SrHSI in P63mc (on the lattice of SrHSBr) was studied in HSE06 hybrid DFT, where its avg. NN distance rNN equals 2.227 Å and its average I-site bond length (6 nearest neighbors) equals 3.327 Å.

Within DFT (PBEsol), rhombohedral ScAuO₂ in R3̄m (biaxial ε∥ = +1%, (0001) plane) is found to have a strain energy of 1.627 meV per atom and a mean biaxial stress (tension positive) of 2.069 GPa.

Within r2SCAN meta-GGA, Sc3As2S in P-3m1 (remark: without LO-TO splitting) is found to have a highest-frequency Γ mode without LO–TO splitting of 295 cm^-1.

Within HSE06 hybrid DFT, RaSrBr4 in R-3m (+3% biaxial strain in the (0001) plane, other dimensions held) is found to have a calculated Eg of 5.06 eV.

Ba2LaO3F in P4/nmm was studied in SevenNet-l3i5 (machine-learned potential), where its average volume per atom equals 21.4 Å³/atom.

trigonal Na₂ZrF₆ in P3̄1m was studied in vdW-DF3-opt2, where its second-order elastic constant C44 equals 38.20 GPa, its Poisson's ratio (Voigt–Reuss–Hill average) equals 0.277, its polycrystalline longitudinal sound velocity equals 4.891 km s⁻¹, its speed of sound (shear waves, polycrystal) equals 2.715 km s⁻¹ and its elastic-constant Debye temperature TD equals 372.7 K.

Ta in Im-3m (+1.2% uniaxial strain along [111]) was studied in DFT (PBEsol), where its electron-phonon resistivity at 300 K equals 12.9 μΩ cm. Experimentally, unstrained Ta (body-centered cubic, Im-3m) has a resistivity of 13.5 μΩ cm (293 K).

HfTiAl6 in P-6m2 was studied in r2SCAN meta-GGA, where its crystallographic density Dx equals 4.955 g/cm³, its avg. NN distance rNN equals 2.783 Å, its unit cell dimension a equals 5.639 Å, its c lattice constant equals 4.725 Å and its average Hf-site bond length (12 nearest neighbors) equals 2.857 Å.